Simulation summary

B3LYP-D4/C-PCM run on aqueous cleavage of the Ti-N bond of Ti(OOH)(OH)2-NHTi(OH)3 (a cluster model of titanium nitride in peroxide) by HF2⁻, explicit solvation by 3 further H2O, 1 mol dm⁻³ etchant, mechanism in which the metal first coordinates the new ligand (remark: this method missed its lab check; a structure keeps a stray imaginary mode; rough, as its top isn't a saddle; the metal has fewer neighbors than in many solids, so may react far more easily than its film; the metal may hold too few waters; ωB97M-V's barriers on metals are below measured ones; forms with a further bridge, which can be much lower, were left out) finished: ΔG(lower → upper point) at T = 25 °C using the barrier-determining pair from ωB97M-V = 8.7 kJ/mol
B3LYP-D4/C-PCM run on peracetic-acid oxidation of the Si-C linkage in SiF3-CH2SiH3, a molecular model of SiC or SiCO, in aqueous solution, stepwise oxidation mechanism, 3 additional explicit waters, etchant concentration 1 mol/L (remark: this method missed its lab check) finished: ΔG(lower → upper point) at T = 25 °C using the barrier-determining pair from ωB97M-V = 105.8 kJ/mol
B3LYP-D4/C-PCM run on attack of OH⁻(aq) that breaks the Ti–O bond of TiF3-OSi(OH)3 (a cluster representing titanium silicate), 3 additional explicit water molecules, 1 M etchant, hydrolysis (remark: this method missed its lab check; the metal has fewer neighbors than in many solids, so may react far more easily than its film; the metal may hold too few waters; ωB97M-V's barriers on metals are below measured ones; forms with a further bridge, which can be much lower, were left out) finished: ΔG(lower → upper point) at T = 25 °C using the barrier-determining pair from ωB97M-V = 24.1 kJ/mol
B3LYP-D4/C-PCM run on aqueous-phase oxidation by H2O2 of the Si-H bond in silicon modeled as a Si(SiH3)3-H cluster, stepwise oxidation mechanism, +1 explicit H2O, 1 M etchant (remark: this method missed its lab check) finished: ΔG(lower → upper point) at T = 25 °C using the barrier-determining pair from ωB97M-V = 155.5 kJ/mol
B3LYP-D4/C-PCM run on wet-chemical oxidation of the silicon–germanium bond in Si(GeH3)(OH)F–GeH3 (SiGe cluster model) by aqueous peracetic acid, stepwise oxidation mechanism, 3 additional explicit waters, etchant concentration 1 mol/L (remark: this method missed its lab check; ωB97M-V's barriers for Ge and SiGe are far above those from measured etch rates) finished: ΔG(lower → upper point) at T = 25 °C using the barrier-determining pair from ωB97M-V = 46.5 kJ/mol
B3LYP-D4/C-PCM run on wet-chemical oxidation of the silicon–germanium bond in SiF3–Ge(SiH3)3 (SiGe cluster model) by aqueous peracetic acid, stepwise oxidation mechanism, 3 additional explicit waters, etchant concentration 1 mol/L (remark: this method missed its lab check; ωB97M-V's barriers for Ge and SiGe are far above those from measured etch rates) finished: ΔG(lower → upper point) at T = 25 °C using the barrier-determining pair from ωB97M-V = 52.3 kJ/mol
B3LYP-D4/C-PCM run on aqueous acid attack by H3O⁺ on cluster-modeled MoO3 (MoO2(OH)-OMoO2OH) with hydrolytic Mo-O bond rupture, 3 additional explicit water molecules, 1 M etchant, hydrolysis (remark: this method missed its lab check; the metal has fewer neighbors than in many solids, so may react far more easily than its film; the metal may hold too few waters; ωB97M-V's barriers on metals are below measured ones; forms with a further bridge, which can be much lower, were left out) finished: ΔG(lower → upper point) at T = 25 °C using the barrier-determining pair from ωB97M-V = 66.5 kJ/mol
B3LYP-D4/C-PCM run on reaction of the Cl⁻ anion with In(OH)2(H2O)–OIn(OH)2(H2O) (model compound for In2O3) that cleaves the In–O linkage in water, explicit solvation by 3 further H2O, 1 mol dm⁻³ etchant, mechanism in which the metal first coordinates the new ligand (remark: this method missed its lab check; the metal has fewer neighbors than in many solids, so may react far more easily than its film; the metal may hold too few waters; ωB97M-V's barriers on metals are below measured ones; forms with a further bridge, which can be much lower, were left out) finished: ΔG(lower → upper point) at T = 25 °C using the barrier-determining pair from ωB97M-V = 35.7 kJ/mol
B3LYP-D4/C-PCM run on OH⁻-induced splitting of NbO(OH)2-ONbO(OH)2 (Nb2O5 model cluster) at its Nb–O bond under aqueous conditions, 3 additional explicit water molecules, 1 M etchant, hydrolysis (remark: this method missed its lab check; rough, as its top isn't a saddle; the metal has fewer neighbors than in many solids, so may react far more easily than its film; the metal may hold too few waters; ωB97M-V's barriers on metals are below measured ones; forms with a further bridge, which can be much lower, were left out) finished: ΔG(lower → upper point) at T = 25 °C using the barrier-determining pair from ωB97M-V = 31.3 kJ/mol
B3LYP-D4/C-PCM run on the aqueous cleavage of the Zr-O bond of Zr(OH)3-OZr(OH)3 (a cluster model of ZrO2) by HF2⁻, 4 further explicit waters, etchant at 1 mol/L, a path on which the metal first binds the new group (remark: this method missed its lab check; the metal has fewer neighbors than in many solids, so may react far more easily than its film; the metal may hold too few waters; ωB97M-V's barriers on metals are below measured ones; forms with a further bridge, which can be much lower, were left out) finished: ΔG(lower → upper point) at T = 25 °C using the barrier-determining pair from ωB97M-V = 58.5 kJ/mol
B3LYP-D4/C-PCM run on aqueous-phase oxidation by H2O2 of the Si-H bond in silicon modeled as a SiH(SiH3)2-H cluster, stepwise oxidation mechanism, +1 explicit H2O, 1 M etchant (remark: this method missed its lab check) finished: ΔG(lower → upper point) at T = 25 °C using the barrier-determining pair from ωB97M-V = 152.6 kJ/mol
B3LYP-D4/C-PCM run on the aqueous cleavage of the Si-H bond of Si(SiH3)(OH)2-H (a cluster model of silicon) by OH⁻ with N(CH3)4⁺, 3 further explicit waters, etchant at 1 mol/L, its parts already together, associative path (remark: this method missed its lab check) finished: ΔG(lower → upper point) at T = 25 °C using the barrier-determining pair from ωB97M-V = 68.0 kJ/mol
B3LYP-D4/C-PCM run on aqueous-phase scission of the hafnium–oxygen bond in Hf(OH)3-OHf(OH)3 (a molecular model for HfO2) by HF, explicit solvation by 6 further H2O, 1 mol dm⁻³ etchant, mechanism in which the metal first coordinates the new ligand (remark: this method missed its lab check; the metal has fewer neighbors than in many solids, so may react far more easily than its film; the metal may hold too few waters; ωB97M-V's barriers on metals are below measured ones; forms with a further bridge, which can be much lower, were left out) finished: ΔG(lower → upper point) at T = 25 °C using the barrier-determining pair from ωB97M-V = 54.6 kJ/mol
B3LYP-D4/C-PCM run on oxidation of the Si-Si bond of cluster-model SiGe, SiF3-Si(GeH3)3, by peracetic acid (PAA) in water, stepwise oxidation mechanism, 3 additional explicit waters, etchant concentration 1 mol/L (remark: this method missed its lab check) finished: ΔG(lower → upper point) at T = 25 °C using the barrier-determining pair from ωB97M-V = 33.4 kJ/mol
B3LYP-D4/C-PCM run on the aqueous cleavage of the Al-P bond of AlCl2(H2O)-PH2 (a cluster model of AlP) by H3PO4, 3 further explicit waters, etchant at 1 mol/L, a path on which the metal first binds the new group (remark: this method missed its lab check; the vibrations don't confirm a saddle; the metal has fewer neighbors than in many solids, so may react far more easily than its film; the metal may hold too few waters; ωB97M-V's barriers on metals are below measured ones) finished: ΔG(lower → upper point) at T = 25 °C using the barrier-determining pair from ωB97M-V = 36.6 kJ/mol
B3LYP-D4/C-PCM run on acidic hydrolysis of Si(SiH3)3–Cl (a cluster model for Si after halogen-based etching) at its Si–Cl bond by H3O⁺ in water, etchant 1 mol dm⁻³, 1 additional explicit solvent water, direct route with no adduct (remark: this method missed its lab check; rough, as its top isn't a saddle; with so few waters the barrier may be far off) finished: ΔG(lower → upper point) at T = 25 °C using the barrier-determining pair from ωB97M-V = 119.7 kJ/mol